First-principles data

r²SCAN+D3(BJ)-ATM predicts that an As_{In}⁰ center in CuPt-ordered In0.5Ga0.5As (28 atoms per supercell, pure elements as reference) has a defect formation energy of 1.97 eV.
WC predicts that a Bi_{Te}⁰ center (next to 3 Mn) in a sheet of MnBi2Te4 (+0.8% in-plane biaxial strain, 28-atom supercell, referenced to the pure elements) (remark: doubtful: it includes the strain energy of another functional's geometry) has a defect formation energy of 1.15 eV.
r²SCAN gives a S_{i}⁰ center in ordered PtS0.5Se1.5 (P-3m1) (36 atoms per supercell, pure elements as reference) (remark: doubtful: it includes the strain energy of another functional's geometry) a defect formation energy of 2.16 eV.
r²SCAN predicts that a Vac_{V}⁰ center in TiVO4 (Cmmm) (24 atoms per supercell, pure elements as reference) (remark: doubtful: it includes the strain energy of another functional's geometry) has a defect formation energy of 7.89 eV.
PBE predicts that a V_{P}⁰ center in Ca2Be4As3P (P1) (50 atoms per supercell, pure elements as reference) has a defect formation energy of 3.84 eV.
LDA predicts that a Vac_{Se}⁰ center (next to 3 V) in MoVS2Se2 (P3m1) (24 atoms per supercell, pure elements as reference) (remark: doubtful: it includes the strain energy of another functional's geometry) has a defect formation energy of 1.68 eV.
PBEsol predicts that a V_{Te}⁰ center in LiSbTe2 (P-3m1) (36 atoms per supercell, pure elements as reference) (remark: doubtful) has a defect formation energy of 1.62 eV.
r²SCAN+rVV10 gives a Sb_{Al}⁰ center in ordered In0.5Al0.5Sb (R3m) (28 atoms per supercell, pure elements as reference) (remark: doubtful: it includes the strain energy of another functional's geometry) a defect formation energy of 1.64 eV.
PET-MAD-S 1.6 (machine-learned potential) gives a neutral Sn vacancy (site 2 of 2) in SnGe3 (P3m1) (32-atom cell, Ge-rich) a defect formation energy of 0.66 eV.
MACE-MPA-0 (machine-learned potential) predicts that a neutral Al vacancy in CdInAlO4 (R3m) (28-atom cell, from the pure elements) has a defect formation energy of 11.01 eV.
r²SCAN+D3(BJ) predicts that a V_{In}⁰ center in chalcopyrite AISe (I-42d) (32 atoms per supercell, pure elements as reference) (remark: doubtful: it includes the strain energy of another functional's geometry) has a defect formation energy of 4.17 eV.
PBEsol gives a V_{Al}⁰ center (6-fold site) in Al3S4 (Fd-3m) (56-atom simulation cell, Al-rich chemical potentials) (remark: doubtful) a defect formation energy of -1.41 eV.